DFT results

| formula | case | method | remark | mean cation Bader charge in cation layer 1 (counted from the polarization's positive face) [e] | mean cation Bader charge in cation layer 2 (counted from the polarization's positive face) [e] | mean cation Bader charge in cation layer 3 (counted from the polarization's positive face) [e] | mean cation Bader charge in cation layer 4 (counted from the polarization's positive face) [e] | mean cation Bader charge in cation layer 5 (counted from the polarization's positive face) [e] | mean cation Bader charge in cation layer 6 (counted from the polarization's positive face) [e] |
|---|---|---|---|---|---|---|---|---|---|
| free-standing (011) slab of polar orthorhombic (Pca21) HfO2 with 8 cation layers | polar direction c, 37 Å² surface cell with 2 H⁺ attached to the negative face and 2 OH⁻ to the positive face | r2SCAN+rVV10 | not checked against measurements; it may have no barrier to the lower form; only metastable | 2.61 | 2.65 | 2.65 | 2.66 | 2.66 | 2.66 |
| free-standing (011) slab of polar orthorhombic (Pca21) Hf0.5Zr0.5O2 with 12 cation layers | clean slab, c as the polar axis, Hf layers alternating with Zr layers, sides named by the initial, as-cut polarization | r2SCAN+rVV10 | not checked against measurements; the film left that phase as it relaxed, and what it became depends on the search | 2.61 | 2.64 | 2.65 | 2.66 | 2.66 | 2.66 |